| crystal | space group | case | method | remark | result |
|---|---|---|---|---|---|
| orthorhombic ZnCd2Se3 (1 1 0) | Cmc2_1, no. 36 | 8.2 Å slab | hybrid DFT (HSE06) | - | electron affinity 3.81 eV |
| InAu2Sb | Pmmn | (100) surface, 4.4 Å film | MACE-MPA-0 (machine-learned potential) | - | surface energy 0.43 J/m2 |
| trigonal Fe2HfSr3O9 | P-3m1, no. 164 | neutral strontium vacancy (site 2 of 2), 45-atom simulation cell | DFT-PBEsol | doubtful: the moment doesn't fit the electron count, so bands are partly filled on this k-mesh | density of states within about 0.4 eV of the Fermi level 0.296 states/eV per atom; spin polarisation near the Fermi level -26.14 %; net spin moment of the cell 16.78 μB; largest spin moment on one atom 2.325 μB |
| tetragonal TiZrBa2N4 | P4mm, no. 99 | neutral nitrogen vacancy (next to 1 Ti), 32-atom simulation cell | optPBE-vdW | doubtful | net spin moment of the cell 0.408 μB; largest spin moment on one atom 0.063 μB |
| tetragonal Heusler Rh2MnSb | - | - | DFT (r2SCAN) | - | lattice constant a 4.157 Å; lattice constant c 7.083 Å |
| tetragonal Pd3ScCa2As4 | P-4m2, no. 115 | neutral arsenic vacancy (site 2 of 3), 40-atom simulation cell | DFT (r2SCAN) | - | density of states within about 0.4 eV of the Fermi level 0.337 states/eV per atom |
| triclinic Pd2CoGe5Sb3 | P1, no. 1 | - | DFT (r2SCAN) | - | mean distance from Ge to its nearest neighbour 2.469 Å |
| trigonal In3CuCo (11-20) | P3m1, no. 156 | 8.8 Å slab | hybrid DFT (HSE06) | - | density of states within about 0.2 eV of the Fermi level 0.395 states/eV per atom |
| orthorhombic Co2Hf3Si2Ge | Cmc2_1, no. 36 | - | DFT (r2SCAN) | - | formation energy -0.74 eV/atom |
| Nb3TaCo4Si4 | Pmm2 | - | DFT-PBEsol | - | volume 13.3 Å³/atom |
| orthorhombic AlCoLa | Pbcm, no. 57 | rhodium incorporated on the cobalt sublattice, 1 out of 8 | vdW-DF-C09 | doubtful: it includes the strain energy of another functional's geometry | substitution energy -1.22 eV |
| tetragonal AlAg2BSe4 (1 0 0) | I-4, no. 82 | 8.6 Å slab | DFT-PBEsol | - | calculated band gap 1.01 eV |
| orthorhombic FeSc3C4 (0 1 0) | Immm, no. 71 | 8.6 Å slab | hybrid DFT (HSE06) | doubtful: it includes the strain energy of another functional's geometry | surface energy 2.34 J/m2 |
| monoclinic ZnIrZr2 (0 0 1) | P2_1/m, no. 11 | 12.2 Å slab | DFT (r2SCAN) | - | density of states within about 0.2 eV of the Fermi level 0.698 states/eV per atom |
| orthorhombic Al8AgY2 | Cmmm, no. 65 | zinc incorporated on the aluminum sublattice (site 2 of 3), 1 out of 24 | DFT (r2SCAN) | - | density of states within about 0.4 eV of the Fermi level 0.302 states/eV per atom |
| orthorhombic CoTiP | Pnma, no. 62 | - | DFT (r2SCAN) | - | density of states within about 0.4 eV of the Fermi level 0.420 states/eV per atom |
| L12 Pt3Co | - | manganese incorporated on the cobalt sublattice, 1 out of 8 | SOGGA | - | density of states within about 0.4 eV of the Fermi level 1.319 states/eV per atom; spin polarisation near the Fermi level -42.31 %; net spin moment of the cell 24.23 μB; largest spin moment on one atom 3.703 μB |
| trigonal SnWS4 | P-3m1, no. 164 | - | r2SCAN+D3(BJ) | - | lattice constant a 3.366 Å; lattice constant c 24.63 Å |
| cubic SnPo (1 1 0) | F-43m, no. 216 | 7.6 Å slab | DFT (LDA) | - | electron affinity 4.25 eV |
| Sc2YTe4 | - | thin (001)-oriented layer, film thickness ~13 Å, plane indexed on the ordered lattice, Se replacing the outermost Te atoms | DFT-PBEsol | - | density of states within about 0.2 eV of the Fermi level 0.565 states/eV per atom |
| NiTiBaAs2 | - | thin (100)-oriented layer, approx. thickness 12 Å, Hf instead of the outermost Ti | hybrid DFT (HSE06) | doubtful | ionization energy 4.01 eV |
| tetragonal Zr2HfSc | P4/mmm, no. 123 | neutral zirconium on the hafnium site, 32-atom simulation cell | DFT (r2SCAN) | - | mean outward shift of the defect site's first shell of neighbours 0.013 Å; largest shift of a host atom 0.015 Å |
| rhombohedral NiPdIr2 (11-20) | R-3m, no. 166 | 4.0 Å slab | DFT (r2SCAN) | - | mean distance to the nearest neighbour 2.520 Å; distance between the film's outermost nuclei 2.817 Å; shortest distance between two atoms 2.400 Å |
| rhombohedral ZnIrSr2 | R3m, no. 160 | neutral native strontium interstitial, 28-atom simulation cell | hybrid DFT (HSE06) | - | density of states within about 0.4 eV of the Fermi level 0.506 states/eV per atom |